Simulation summary

A hydrogen interstitial defect in zircon-type hafnium orthosilicate (charge +1, C1 symmetry, local vibrational mode: the 2nd highest of 4, a bend or wag of H across its bond to O) was studied in HSE06 at r2SCAN's lattice, where its harmonic vibrational wavenumber equals 1262 cm⁻¹.

SiMe3(NMe2) adsorbed on bare β-Ga2O3(010) (0.73 intact molecules per nm²) was studied in r2SCAN+rVV10 (remark: not checked against measurements; the surface is metastable, as it has a lower form), where its adsorption energy, negative when adsorption is favourable equals -2.08 eV.